{"compound": "FePdP", "space_group": "P-62m, No. 189", "method": "r2SCAN", "largest atomic moment [μB]": 2.17, "magnetisation [T]": 0.00, "size of the spin polarisation at Fermi level [%]": 0.00, "lead of parallel spins over the best other order [meV per magnetic atom]": -82}
{"compound": "Ga7TcSi8O28", "space_group": "P1, No. 1", "method": "r2SCAN", "remark": "the magnetic order is undecided", "largest atomic moment [μB]": 1.11, "magnetisation [T]": 0.05, "lead of parallel spins over the best other order [meV per magnetic atom]": 0.0}
{"compound": "GdAs23Te12Se24", "space_group": "Cm, No. 8", "method": "r2SCAN+rVV10", "remark": "the magnetic order is undecided", "largest atomic moment [μB]": 6.98, "magnetisation [T]": 0.05, "lead of parallel spins over the best other order [meV per magnetic atom]": 0.0}
{"compound": "C14 W2Co3Si", "method": "r2SCAN", "remark": "the magnetic order is undecided", "largest atomic moment [μB]": 0.22, "magnetisation [T]": 0.13, "size of the spin polarisation at Fermi level [%]": 18, "lead of parallel spins over the best other order [meV per magnetic atom]": 3}
{"compound": "LiSr2IrO6", "space_group": "I4/m, No. 87", "method": "r2SCAN", "remark": "the magnetic order is undecided", "largest atomic moment [μB]": 0.76, "magnetisation [T]": 0.19, "lead of parallel spins over the best other order [meV per magnetic atom]": 3}
{"compound": "MnRh2ZnSb", "space_group": "P4/nmm", "method": "r2SCAN", "remark": "the magnetic order is undecided", "largest atomic moment [μB]": 4.15, "magnetisation [T]": 0.66, "size of the spin polarisation at Fermi level [%]": 13, "lead of parallel spins over the best other order [meV per magnetic atom]": -0.9}
{"compound": "MnAl2O5", "space_group": "C2/c, No. 15", "method": "r2SCAN", "largest atomic moment [μB]": 2.49, "magnetisation [T]": 0.00, "lead of parallel spins over the best other order [meV per magnetic atom]": -1}
{"compound": "Fe2Ge", "space_group": "P-3m1, No. 164", "method": "r2SCAN", "largest atomic moment [μB]": 2.62, "magnetisation [T]": 1.42, "size of the spin polarisation at Fermi level [%]": 12, "lead of parallel spins over the best other order [meV per magnetic atom]": 5}
{"compound": "Tl4In2Cr3Ti3Se16", "space_group": "P-1, No. 2", "method": "r2SCAN", "remark": "the magnetic order is undecided", "largest atomic moment [μB]": 2.91, "magnetisation [T]": 0.04, "size of the spin polarisation at Fermi level [%]": 18, "lead of parallel spins over the best other order [meV per magnetic atom]": -5.2}
{"compound": "CaPbBi2Mn4Al2O16", "space_group": "Pm", "method": "r2SCAN+U+rVV10", "largest atomic moment [μB]": 2.59, "magnetisation [T]": 0.00, "lead of parallel spins over the best other order [meV per magnetic atom]": -2}
{"compound": "ThMn6Pt21", "space_group": "R-3, No. 148", "method": "r2SCAN", "largest atomic moment [μB]": 4.12, "magnetisation [T]": 0.76, "size of the spin polarisation at Fermi level [%]": 6, "lead of parallel spins over the best other order [meV per magnetic atom]": 15}
{"compound": "Mn5Rh4Au4Sn", "space_group": "P4/nmm, No. 129", "method": "r2SCAN", "largest atomic moment [μB]": 4.07, "magnetisation [T]": 0.26, "size of the spin polarisation at Fermi level [%]": 12, "lead of parallel spins over the best other order [meV per magnetic atom]": -9}
{"compound": "YFe2", "space_group": "P-3m1, No. 164", "method": "r2SCAN+rVV10", "largest atomic moment [μB]": 2.64, "magnetisation [T]": 0.95, "size of the spin polarisation at Fermi level [%]": 46, "lead of parallel spins over the best other order [meV per magnetic atom]": 73, "experimental value": "YFe2 (cubic, Fd-3m): ordered moment = 1.77 μB (for Fe, from net magnetization and neutron Y moment), saturation moment per atom = 0.967 μB (magnetization)"}
{"compound": "Fe4Ga2B", "space_group": "I4/mcm, No. 140", "method": "r2SCAN", "largest atomic moment [μB]": 2.51, "magnetisation [T]": 1.37, "size of the spin polarisation at Fermi level [%]": 31, "lead of parallel spins over the best other order [meV per magnetic atom]": 15}
{"compound": "Ba4CoTa2NbO12", "space_group": "R-3m", "method": "r2SCAN", "remark": "the magnetic order is undecided", "largest atomic moment [μB]": 2.19, "magnetisation [T]": 0.00}
{"compound": "MnPd8Cu2", "space_group": "C2/m, No. 12", "method": "r2SCAN", "largest atomic moment [μB]": 4.17, "magnetisation [T]": 0.00, "size of the spin polarisation at Fermi level [%]": 0.00, "lead of parallel spins over the best other order [meV per magnetic atom]": -11}
{"compound": "Cr3N4", "space_group": "P-3m1", "method": "r2SCAN", "largest atomic moment [μB]": 2.10, "magnetisation [T]": 0.00, "size of the spin polarisation at Fermi level [%]": 0.00, "lead of parallel spins over the best other order [meV per magnetic atom]": -262}
{"compound": "CoAlO2", "space_group": "R-3m, No. 166", "method": "r2SCAN", "remark": "the magnetic order is undecided", "largest atomic moment [μB]": 1.91, "magnetisation [T]": 0.59, "size of the spin polarisation at Fermi level [%]": 100}
{"compound": "NiCr2Si2O8", "space_group": "P21/c", "method": "r2SCAN+U", "largest atomic moment [μB]": 2.42, "magnetisation [T]": 0.00, "lead of parallel spins over the best other order [meV per magnetic atom]": -21}
{"compound": "Co2Ni9", "space_group": "Cmcm, No. 63", "method": "r2SCAN", "largest atomic moment [μB]": 2.03, "magnetisation [T]": 1.03, "size of the spin polarisation at Fermi level [%]": 71, "lead of parallel spins over the best other order [meV per magnetic atom]": 22}
{"compound": "Hf5TiTe4", "space_group": "Cmmm, No. 65", "method": "r2SCAN+D4", "largest atomic moment [μB]": 0.98, "magnetisation [T]": 0.00, "size of the spin polarisation at Fermi level [%]": 0.00, "lead of parallel spins over the best other order [meV per magnetic atom]": -6}
{"compound": "Ni3CrMo2O12", "space_group": "P-1, No. 2", "method": "r2SCAN+D4", "largest atomic moment [μB]": 1.61, "magnetisation [T]": 0.00, "lead of parallel spins over the best other order [meV per magnetic atom]": -11}
{"compound": "MnFeGe", "space_group": "Pnma, No. 62", "method": "r2SCAN", "largest atomic moment [μB]": 3.37, "magnetisation [T]": 1.58, "size of the spin polarisation at Fermi level [%]": 8, "lead of parallel spins over the best other order [meV per magnetic atom]": 100}
{"compound": "CaCo3As8O16", "space_group": "P2/m", "method": "r2SCAN+U", "largest atomic moment [μB]": 2.61, "magnetisation [T]": 0.08, "lead of parallel spins over the best other order [meV per magnetic atom]": -3}